Calculated properties

According to SevenNet-l3i5 (machine-learned potential), Ruddlesden-Popper Ba2O4Pb has an energy of formation of -2.0 eV/atom.